InBP2 (space group P3m1), (11-20) surface, 7.3 Å film by MACE-MPA-0 (machine-learned potential) -> surface energy 0.01 J/m2
ordered Sc0.5Ga0.5N (space group P3m1), (11-20) face, 5.1 Å film by PBE -> surface energy 1.41 J/m2